{"compound": "PbTaNbV2O11", "space_group": "R3m", "method": "r2SCAN", "remark": "doubtful: the cell and its end members may not have kept one structure", "energy of mixing from PbTa2V2O11 and PbNb2V2O11 in the R-3m structure [meV/atom]": -1.336}